First-principles data

| Crystal | Space group | Case | Functional | Remark | Result |
|---|---|---|---|---|---|
| clean TiN(100) surface | - | reaction [C4H9S]* + Mo(PhEt)2 → [C4H9S]Mo(PhEt)* + PhEt (Mo(PhEt)2 = bis(ethylbenzene)molybdenum) at a full inhibitor layer of butanethiol (bound by BuSH → C4H9S* + ½ H2; 5.6 per nm²), 1.78 nm² cell, gas at 10 Pa | transition-state theory on rev-vdW-DF2//r2SCAN+rVV10 | not checked against measurements; from a constrained structure, not a true saddle; its electronic state is in doubt; the reference layer relaxed to a lower form; with estimated vibrations | log10 of the rate constant of the reaction from the adsorbed state in s⁻¹ (250 °C) -48.8 |
| zinc-blende ZnS(110), with one H2S for each top Zn, a third of them split into SH and H | - | - | r2SCAN on r2SCAN+rVV10 geometries | the surface is metastable, as it has a lower form | electronic dielectric constant (in the middle of a thin slab, along its normal) 5.5 |
| anatase TiO2(001) hydroxylated to 4.7 terminal OH groups/nm² | - | C atom (in C6H18N3Ti; bonded to 3 H and N; one of 6 alike) of the adsorbed product of the step O-H* + Ti(NMe2)4 → O-Ti(NMe2)3* + HNMe2, coverage 0.78 per nm² | r2SCAN ΔSCF on r2SCAN+rVV10 geometries | not checked against measurements; the real surface's full reconstruction is left out; the product may have lower forms | core-level C 1s binding-energy shift (relative to C bonded to 3 H and N in gaseous Ti(NMe2)4) -0.24 eV; initial-state part of the C 1s shift (relative to C bonded to 3 H and N in gaseous Ti(NMe2)4) 0.71 eV; final-state (screening) part of the C 1s shift (relative to C bonded to 3 H and N in gaseous Ti(NMe2)4) -0.95 eV |
| electron-induced loss of a singly charged hydrogen cation from gas-phase GaHCl leaving neutral GaCl and 2 free electrons | - | - | r2SCAN-D4//ωB97X-D3(BJ) | not checked against measurements | thermochemical threshold energy at 0 K 14.73 eV |
| bixbyite indium oxide | - | substitutional aluminum on the indium site (Al_In), S6-symmetric In site, charge +2, no free-carrier scattering, 1e20 defects/cm³ | r2SCAN + T-matrix and Boltzmann transport | this method missed its lab check on dopants that give free carriers | mean phonon-defect scattering rate from the mass change alone (0.5 THz) 0.0089 ns⁻¹; mean phonon-defect scattering rate from the mass change alone (1 THz) 0.13 ns⁻¹; mean phonon-defect scattering rate from the mass change alone (1.5 THz) 0.64 ns⁻¹; mean phonon-defect scattering rate from the mass change alone (2 THz) 2.0 ns⁻¹; mean phonon-defect scattering rate from the mass change alone (3 THz) 16 ns⁻¹; mean phonon-defect scattering rate from the mass change alone (4 THz) 28 ns⁻¹ |
| CH2CCH2 adsorbed on Pt(111) | - | - | RPBE//rev-vdW-DF2 | the same calculation in rev-vdW-DF2 missed its lab check on binding energies | harmonic free energy of adsorption at 10 Pa (200 °C) 0.08 eV; harmonic free energy of adsorption at 10 Pa (300 °C) 0.36 eV; harmonic free energy of adsorption at 10 Pa (400 °C) 0.63 eV |
| Mo (bcc) sigma-5 (310)[001] symmetric tilt boundary containing Ta | - | one solute atom per 0.78 nm² | r2SCAN meta-GGA | only its sign was checked against measurements | Rice-Wang change in the work of separation per solute atom (negative if embrittling) (solute left where the cleavage finds it) 0.12 eV; change in the work of separation per area (solute left where the cleavage finds it) 0.02 J/m² |
| a-InZnO (In:Zn = 1:3) | - | Zn atom (bonded to 3 O; 2.12 Å from the defect) at an O vacancy (charge 0; the missing O was bonded to 2 In and 2 Zn; nearest metals In at 1.4 Å, Zn at 2.1 Å, In at 2.7 Å, Zn at 3.2 Å and Zn at 3.3 Å) | r2SCAN meta-GGA | such values missed their lab check; a learned potential made the glass; includes a lasting rearrangement of the glass | quadrupole coupling C_Q of ⁶⁷Zn -15.0 MHz; field-gradient asymmetry η 0.04 |
| one layer of AlS, isostructural with monolayer GaSe, placed on one polar layer of α-In2Se3 | - | 2×2 on √3×√3 cells, rotated by 30°, the polar layer strained to fit, the polar layer's dipole away from GaSe-type AlS, which lies on its sixfold side | rev-vdW-DF2 | not checked against measurements | valence band edge of GaSe-type AlS relative to the vacuum below the polar layer -5.257 eV; conduction band offset (GaSe-type AlS's edge minus the polar layer's) 1.338 eV; conduction band edge of GaSe-type AlS relative to the vacuum below the polar layer -3.333 eV |
| BN | F-43m | interstitial H | HSE06 hybrid DFT | - | distance from the H atom to its nearest neighbour, N (charge +1) 1.02 Å; distance from the H atom to its nearest neighbour, N (charge 0) 1.05 Å; distance from the H atom to its nearest neighbour, B (charge -1) 1.18 Å |
| NO adlayer on Si-terminated NbSi2(10-12) | - | 1.53 nm² cell | rev-vdW-DF2 | the surface itself rearranges | work function (3.9 per nm²) 5.28 eV; mean Bader charge per adsorbate (3.9 per nm²) -1.98 e; work function (5.2 per nm²) 5.37 eV; mean Bader charge per adsorbate (5.2 per nm²) -1.97 e |
| (20-21) TB in WC-type TaN | - | - | GGA-PBEsol | not checked against measurements; a lower structure may exist | grain boundary energy 2.621 J/m² |
| niobium | Im-3m | isolated 0.5 nm thick (100) slab, 3 atomic layers | PBEsol + non-self-consistent spin-orbit coupling on rescaled r2SCAN geometries | - | density of states at the Fermi level 0.955 states/(eV atom) |
| HF2⁻-induced Si-Si cleavage in water of the SiH2-SiH2 linkage in the cyclic a-Si model cluster SiH2(SiH2)3 | - | 3 further explicit waters, etchant at 1 mol/L, associative path | LC-ωPBE-D3(BJ)/SMD//B3LYP-D4 | this method missed its lab check | Gibbs energy barrier at 25 °C (largest rise from the reactants or any minimum reached first) 71.8 kJ/mol; log10 of the Eyring rate per bond in s⁻¹ (25 °C, 1 mol/L of etchant) 0.2 |
| zero-bias (short-circuit) FE-Hf0.5Zr0.5O2(001) (Pca2_1) capacitor with two NiO2-terminated LaNiO3(001) contacts | - | 8 cation planes thick, ordered alloy, cubic perovskite LaNiO3 strained to fit the film, abrupt single-domain model, polarization counted from cubic fluorite | r2SCAN+rVV10 | not checked against measurements; the electrode is strained by up to 6.2%; an electrode reconstructed; a band edge is near the Fermi level in r2SCAN+rVV10, so carriers may spill into the film | out-of-plane zero-field polarization of the structure in the film's middle (counted from cubic fluorite) 52.1 μC/cm²; electric displacement field in the film's middle 51.1 μC/cm² |
| amorphous SiO2 with 4.1 OH per nm² | - | band of the C-H stretch of CH bonded to two C and Hf (5 modes per cell) at the reacting site after the step O-H* + O-Hf(C5H5)(NMe2)2* → (O)2Hf(C5H5)(NMe2)* + HNMe2 (earlier: HfCp(NMe2)3 binds at O-H and loses NMe2 as HNMe2), 1.5 nm² cell | GGA-PBEsol | one small patch, and a learned potential made the glass; the product may have lower forms | mean length of the stretching bonds 1.092 Å |